DFT results

Q: What does DFT-HSE06 give for V_O defect in the interface region of GeO$_{2}$ on Ge(111) (site in the amorphous GeO$_{2}$ film, 0.6 Å off interface 1, CN = 2 (Ge)) (remark: one site in one model; one charge is only metastable; this method missed its lab check)?
A: The transition level above valence band of Ge (+1/0) is -1.29 eV, the transition level below conduction band of Ge (+1/0) is 1.95 eV, the transition level above valence band of amorphous GeO2 (+1/0) is 2.03 eV, the transition level below conduction band of amorphous GeO2 (+1/0) is 3.16 eV, the transition level above valence band of Ge (0/-1) is 1.05 eV and the transition level below conduction band of Ge (0/-1) is -0.38 eV.

Q: What does TASK give for a Ge vacancy near the HfO$_{2}$/Ge(001) interface (in Ge, d = 4.7 Å from interface 1 (top Ge(001) face/HfO$_{2}$), site CN = 4 (Ge)) (remark: one site in one model; one charge is only metastable; the same calculation in HSE06 missed its lab check)?
A: The transition level above valence band of Ge (+2/+1) is -0.50 eV and the transition level above valence band of Ge (+1/0) is -0.76 eV.